| Compound | Symmetry | System | Theory | Result |
|---|---|---|---|---|
| TaWS3Se | - | neutral S vacancy (site 1 of 3) in a sheet, 36-atom cell | r2SCAN | distance between the outermost atomic planes 3.307 angstrom; average outward displacement of the defect's nearest neighbors -0.017 angstrom; largest host-atom relaxation distance 0.094 angstrom |
| orthorhombic Mg5Pt6Al | Immm | - | r2SCAN+SOC | N(E) within ~0.4 eV of EF 0.208 states/eV per atom |
| monoclinic ordered Ta0.5Nb0.5As0.5P0.5 | Pc | vanadium substituting for Ta (site 1 of 2), 1 in 8 | r2SCAN | substitutional energy 0.5 eV |
| Ti2TeSe6 | - | Sb_Te in a sheet, 1 in 5 | r2SCAN | substitutional energy -0.6 eV |
| tetragonal Pd2AgSn | P4/mmm | Pt_Pd (next to 8 Pd and 4 Sn), 1 in 16 | PBEsol | N(E) within ~0.4 eV of EF 0.479 states/eV per atom |
| orthorhombic ordered SnS1.5Te0.5 | Pmc2_1 | - | rVV10 | formation energy from the elements -0.3 eV/atom |
| Ni5GeAs2 | - | (001)-oriented film, about 11 Å thick (on the ordered crystal's own axes), with P for the outermost As | PBEsol | vacuum work function 5.3 eV |
| AlB2-type MoB2 | - | F_B, 1 in 16 | PBEsol | substitutional energy 1.8 eV |
| trigonal CoPd4Ni3 | P3m1 | - | r2SCAN | N(E) within ~0.2 eV of EF 1.184 states/eV per atom; spin polarization near EF -58.53 %; Hill-averaged shear modulus GH 62.73 GPa; Young's modulus (Voigt–Reuss–Hill average) 169.2 GPa; c11 288.0 GPa; c12 148.4 GPa |
| orthorhombic Mg5TiIr6 | Immm | (001) facet, 19.5 Å film | HISS | vacuum work function 4.2 eV |
| monoclinic NaBi2NbO6 | P2_1/c | - | MACE-MPA-0 (machine-learned potential) | Hill-averaged shear modulus GH 36.00 GPa; Young's modulus (Voigt–Reuss–Hill average) 92.22 GPa; polycrystalline Poisson's ratio ν (Hill average) 0.281; longitudinal wave speed cL in a polycrystal 4.024 km s⁻¹; aggregate shear-wave velocity VS 2.221 km s⁻¹; Debye characteristic temperature from elastic data 303.4 K |
| rhombohedral Sc2Hf2Zr | R-3m | (10-11) facet, 8.2 Å film | optB88-vdW | vacuum work function 3.7 eV |